Computed values

Crystal & Symmetry & Case & Theory & Result \\
\hline
CoMnFe$_{14}$ & #139 & - & MACE-MPA-0 (machine-learned potential) & frequency of the lowest Γ-point optical mode (negative values denote imaginary frequencies) 154.3 cm^-1 \\
silver metasilicate (Ag$_2$SiO$_3$) & #19 & +1.6% uniaxial deformation along [010], cell otherwise fixed & r2SCAN & hole effective mass (harmonic mean over directions) 2.148 m0; strain energy per atom 0.875 meV atom⁻¹; uniaxial normal stress (compression negative) 1.685 GPa \\
AuSrAs & #187 & - & LAK & electronic DOS in a window of about ±0.2 eV centered on the Fermi energy 0.035 states/eV per atom \\
AlB$_2$N$_3$ & #186 & - & r2SCAN & mean atomic volume 7.4 Å³ per atom \\